formula & symmetry & theory & elastic modulus c$_{11}$ [GPa] & elastic modulus c$_{12}$ [GPa] & elastic modulus c$_{13}$ [GPa] & elastic modulus c$_{33}$ [GPa] & elastic modulus c$_{44}$ [GPa] & elastic modulus c$_{66}$ [GPa] \\
\hline
CaLa$_2$NSb & P4/mmm, No. 123 & r²SCAN+rVV10 & 150 & 39.0 & 43.5 & 124 & 46.8 & 27.5 \\